Calculated properties

At the WC level, TiVNbN₃ (space group P3m1, trigonal) shows an electronic density of states near the Fermi level (within about 0.2 eV) of 0.558 states/eV per atom. According to r2SCAN+D3(BJ), GaAl₂B₅N₈ (space group P3m1, trigonal) (remark: doubtful: the average over energy may be far from the value at the Fermi level itself, and can even change the other way) has an electronic density of states near the Fermi level (within about 0.4 eV) of 0.067 states/eV per atom. According to GW (G₀W₀@r2SCAN), Ag₂SnCl₆ (space group R3̄, rhombohedral) has a theoretical minimum vertical band gap of 4.109 eV. In experiments on unstrained BN (hexagonal, P63/mmc), the band gap is 6.4 eV (approximate). According to GW (G₀W₀@PBEsol), h-BN (space group P63/mmc) (-4.5% biaxial strain in the (0001) plane) has a theoretical VBM–CBM gap of 5.55 eV.